When C16H10N4O4 (space group P-1, no. 2) is calculated with r2SCAN+rVV10, the nearest neighbours (C–H) is 1.08 Å, the nearest neighbours (C–N) is 1.15 Å, the nearest neighbours (C–O) is 1.21 Å and the nearest neighbours (C–C) is 1.38 Å. When Bi2FeGaO6 (space group Cm) is calculated with r2SCAN+U, the density is 7.97 g/cm³. We ran r2SCAN+U on Ca2YbCu2O4Cl2 (space group I4/mmm, no. 139) and found that its field gradient Vzz (Ca) is 0.34 ×10²¹ V/m², its field gradient's asymmetry (Ca) is 0.12, its quadrupole coupling size (Ca) is 0.337 MHz, its highest NQR line (Ca) is 0.072 MHz, its field gradient Vzz (Cu) is 2.93 ×10²¹ V/m² and its field gradient's asymmetry (Cu) is 0.04. When Sr2AuGe (space group P2_1/m, no. 11) is calculated with r2SCAN meta-GGA, the elastic constant (C44) is 25.2 GPa, the elastic constant (C55) is 18.3 GPa, the elastic constant (C66) is 22.6 GPa, the elastic constant (C15) is 0.9 GPa, the elastic constant (C25) is 0.2 GPa and the elastic constant (C35) is -1.7 GPa. We ran HSE06 hybrid DFT on KAgUS3 (space group Cmcm, no. 63) and found that its calculated least direct gap is 2.38 eV. When Ba7Ga(BO3)6 (space group R-3) is calculated with r2SCAN meta-GGA, the net moment is 0.03 μB/atom. We ran r2SCAN + spin-orbit coupling on MgCo (space group Fd-3m, no. 227) and found that its spin magnetisation is 0.61 T. When ZnN2F2 (space group P-3m1, no. 164) is calculated with r2SCAN+rVV10, the nearest neighbours (N–N) is 1.09 Å and the nearest neighbours (Zn–F) is 2.05 Å.